Computed values

According to r²SCAN, a Ga atom (bonded to 4 O and 1 H; to 4 O without the defect; 2.07 Å from the defect) at interstitial H (charge -1; as H on metal; nearest metals Ga at 1.6 Å, Ga at 2.1 Å, Zn at 3.3 Å, In at 3.3 Å and Ga at 3.3 Å) in amorphous InGaZnO₄ (remark: not checked against measurements; a learned potential made the glass; usually not the lowest form at this charge; without the cell's charged background, about 0.2 eV higher per unit of positive charge; with the core hole its sign may differ) has a Ga 1s binding energy shift in the initial-state approximation, relative to the Ga mean in the pristine film of 0.08 eV and an initial-state Ga 1s core-level binding energy shift relative to the same atom in the defect-free structure of 0.07 eV.